| Formula | Symmetry | Case | Theory | Remark | Result |
|---|---|---|---|---|---|
| Mg5Zr2Ta2 | Immm, #71 | - | PET-OMAD-S (machine-learned potential) | - | E_form 0.14 eV per atom |
| Co2Pt | Pnma, #62 | - | MACE-MPA-0 (machine-learned potential) | - | atomic volume 12.7 A^3/atom |
| Ga4AlP3As2 | R3m, #160 | In incorporated on the Ga sublattice (site 1 of 4), 1 out of 16 | SevenNet-l3i5 (machine-learned potential) | - | substitution energy E_sub 0.53 eV |
| (10-10)-oriented ZrNiGa surface | P-62m, #189 | 17.7 Å thick film | vdW-DF2 | - | D(E) averaged from about 0.2 eV below to about 0.2 eV above E_F 0.653 states/eV per atom |
| HfN | P63/mmc | - | HISS | - | D(E) averaged from about 0.4 eV below to about 0.4 eV above E_F 0.190 states/eV per atom |
| PdWP2 | P63/mmc, #194 | - | PET-OMat-S (machine-learned potential) | - | atomic volume 15.4 A^3/atom |
| Lu4SiCCl4 | P2/m, #10 | - | r2SCAN+D3(BJ) | - | enthalpy of mixing ΔH_mix from the R-3m end members Lu2CCl2 and Lu2SiCl2 60.90 meV per atom |
| BaPd2Zn2 | Fmmm, #69 | - | SevenNet-0 (machine-learned potential) | doubtful: it relaxed to a cell whose proportions differ from the given one's by over 8% | atomic volume 22.1 A^3/atom |